- gas-phase reaction SbH2(iBu) → SbH2 + iBu: a collision-limit estimate on CCSD(T)//PBE0-D3(BJ) (remark: not checked against measurements) upper-bound log10 k(p→∞) at 200 °C, with k in s⁻¹ -6.5, upper-bound log10 k(p→∞) at 300 °C, with k in s⁻¹ -2.1, upper-bound log10 k(p→∞) at 400 °C, with k in s⁻¹ 1.0
- the transition state in the aqueous cleavage of the Si-H bond of Si(GeH3)(SiH3)(OH)-H (a cluster model of SiGe) by water, 3 further explicit waters, in pure water, direct path with no adduct; at this point: Si-O forms, Si-H breaks and 3 H transfers: ωB97M-V/SMD//B3LYP-D4 Wiberg bond index of the Si–H bond to the leaving group 0.45, intrinsic atomic orbital (IAO) charge on the Si center 0.97 e, intrinsic atomic orbital (IAO) charge of the departing hydrogen -0.29 e, Wiberg bond index of the forming Si–O bond 0.67
- 2H-WS2 (P63/mmc) containing 2.3×10²¹ cm⁻³ substitutional Cl_S defects (6.25% of S sites), bulk layered crystal, periodic array of neutral dopants, at the undoped r2SCAN+rVV10 lattice, no spin-orbit coupling: HSE06 on r2SCAN+rVV10 geometries (remark: not checked against measurements) shift on doping of the fourth-lowest level into which the conduction band edge splits 0.073 eV, spectral weight of the fourth-lowest level into which the conduction band edge splits 8 %
- B3 Nb2 (space group Cmcm): DFT (PBEsol) (remark: not checked against measurements) ballistic conductance per unit area across the (001) plane 0.828 ×10¹⁵ S/m², ballistic conductance per unit area across the (100) plane 0.714 ×10¹⁵ S/m², ballistic conductance per unit area across the (010) plane 0.578 ×10¹⁵ S/m², ballistic conductance per unit area across the (110) plane 0.711 ×10¹⁵ S/m², ballistic conductance per unit area across the (101) plane 0.741 ×10¹⁵ S/m², ballistic conductance per unit area across the (011) plane 0.825 ×10¹⁵ S/m²
- gaseous AlHI, name: hydridoiodoaluminium: ωB97X-D3(BJ) Al–H distance 1.597 Å, Al–I distance 2.468 Å, angle subtended at Al by H and I 116 deg
- reaction 1/2 [IrCl3]2(g) + 5/4 SiH3Cl(g) → IrSi(s) + 1/4 SiHCl3(g) + 7/2 HCl(g): optB88-vdW//rev-vdW-DF2 (remark: this method missed its lab check, putting depositions too far uphill) reaction energy (electronic) -2.73 eV, reaction free energy at 200 °C with each gas at 1 bar -3.93 eV, reaction free energy at 300 °C with each gas at 1 bar -4.16 eV, reaction free energy at 400 °C with each gas at 1 bar -4.40 eV
- amorphous Al2O3 surface bearing 7.2 OH groups per nm², MoO2Cl2 adsorbed on a full inhibitor layer of 1-octanethiol (bound by OctSH + OH* → C8H17S* + H2O; 4.5 per nm²), 1.11 nm² cell, gas at 10 Pa: transition-state theory on rev-vdW-DF2//r2SCAN+rVV10 (remark: not checked against measurements; one patch of a glass that a learned potential made; the slab has a lower form; with estimated vibrations) log10(equilibrium coverage) of the molecularly adsorbed species at 400 °C, as a fraction of sites and with reactions neglected -11.0
- ligand-dissociation step Mo(cyclo[CCHCHCHCHCH])* ⟶ Mo* + cyclo[CCHCHCHCHCH]* at the Mo(111) surface: harmonic transition-state theory on RPBE//rev-vdW-DF2 (remark: no saddle was found on the path) decadic logarithm of the forward rate coefficient in s⁻¹ at 200 °C 1.6, decadic logarithm of the forward rate coefficient in s⁻¹ at 300 °C 3.9, decadic logarithm of the forward rate coefficient in s⁻¹ at 400 °C 5.5, log10 of the reverse rate coefficient in s⁻¹ per surface site at 300 °C, for unit coverages of the reacting species 9.7
- amorphous InGaZnO4, O atom (bonded to 1 In and 2 Ga; 3.25 Å from the defect) at an O vacancy holding one H (charge -1; as H on metal; the missing O was bonded to 2 In and 1 Zn; nearest metals In at 1.9 Å, Zn at 2.2 Å, In at 2.2 Å, Ga at 3.3 Å and Ga at 3.6 Å): r2SCAN meta-GGA (remark: not checked against measurements; a learned potential made the glass; it may ionize in a larger cell; metals trap two of the electrons, and in HSE06 such forms are almost never as stable as charge +1; includes a lasting rearrangement of the glass; without the cell's charged background, about 0.2 eV higher per unit of positive charge; with the core hole its sign may differ) initial-state oxygen 1s core-electron binding energy minus its mean value in the film without defects 0.06 eV, change in the atom's initial-state O 1s binding energy on introducing the defect -0.07 eV
- hydroxylated bixbyite In2O3(111), with 3.4 bridging OH per nm², surface O atom (bonded to H and In, and to Hf of the adsorbate; 0.8 Å above the adsorbate-free surface's top heavy atom) beside the adsorbed product of the step O-H* + Hf(NMe2)4 → O-Hf(NMe2)3* + HNMe2, coverage 0.56 per nm²: r2SCAN+rVV10 (remark: the product may have lower forms) bond distance R(O–H) 0.96 Å, bond distance R(O–In) 2.16 Å, distance from surface O to the bonded Hf atom of the adsorbate 2.21 Å
- hydrogen-terminated 4H-SiC(000-1) surface with bilayer-high steps, band of the antisymmetric deformation of SiH3 bonded to Si (2 modes per cell) at the reacting site after the step SiH2(g) + H* → SiH3* (at a surface Si atom at a step's edge; with very narrow terraces), 2.6 nm² cell: rev-vdW-DF2 (remark: the product may have lower forms) intensity-weighted average harmonic wavenumber 913 1/cm
- a single Au adatom on Ru(0001), unreacted with the surface: r2SCAN+rVV10 (remark: this method missed its lab check; the program warned about an electronic state) energy required to remove the adatom from the surface to vacuum as a free atom 3.75 eV